Computed values

PBEsol+D3 predicts that the (110) surface plane of sodium peroxide (space group Cmce, No. 64) (d_slab = 4.3 Å) (remark: doubtful: it includes the strain energy of another functional's geometry) has a surface energy of 0.81 J/m². HISS gives iron tin carbide (Fe₃SnC) (space group Pm3̄m, No. 221) a density of states within about 0.4 eV of the Fermi level of 0.019 states/eV per atom. HISS gives a (110) film of Ni4Zn (about 12 Å thick ({210} on the underlying cubic axes), with Co for the outermost Ni) a density of states within about 0.2 eV of the Fermi level of 0.187 states/eV per atom, a spin polarisation near the Fermi level of 9.53 % and a largest spin moment on one atom of 1.969 μB. vdW-DF-C09 predicts that vanadium chromium selenide (V₃CrSe₈) (space group R3̄m, No. 166) has a net moment of 0.39 μB per atom. GGA-PBEsol predicts that a (101̄0)-cut slab of Sc₃As₂S (around 10 Å thick, {211} surface in the parent cubic setting, substitutional Er on the outermost Sc sites) has a work function of 3.63 eV. r2SCAN+SOC gives the (100) surface plane of Ta-W-Mo compound TaW₂Mo₈ (space group C2/m, No. 12) (d_slab = 11.2 Å) a work function of 3.93 eV. MS1 predicts that the (100) surface of BaAgVTe3 (space group P21/m) (7.8 Å film) has an ionization potential of 4.60 eV. GGA-PBEsol gives Cd substituting for Cu (site 2 of 3) in ScCu2InO4 (space group C2/m) (1 in 8) a substitution energy of 0.41 eV. LDA predicts that a neutral O interstitial in Ag-Ga-Al compound Ag₂GaAl₆ (space group C2/m, No. 12) (27-atom supercell) (remark: doubtful) has a density of states within about 0.4 eV of the Fermi level of 0.372 states/eV per atom. r²SCAN predicts that a Sb-for-Bi substitution in bismuth oxyselenide (space group I4/mmm, No. 139) (substituted fraction x = 1/18) has a calculated widest gap near the Fermi level of 1.002 eV and a calculated gap between filled and empty levels of 1.002 eV. GGA-PBEsol gives the Y-Co-Ag compound Y₂CoAg (space group P4/mmm, No. 123) a density of states within about 0.2 eV of the Fermi level of 0.779 states/eV per atom, a mean Fermi velocity of 4.091 10⁵ m/s, a spin polarisation near the Fermi level of -1.28 % and a largest spin moment on one atom of 0.695 μB. r²SCAN predicts that the Fe-Ir-Co compound FeIr₄Co₃ (space group C2/m, No. 12) has a density of states within about 0.4 eV of the Fermi level of 1.155 states/eV per atom, a spin polarisation near the Fermi level of -9.37 % and a largest spin moment on one atom of 3.183 μB.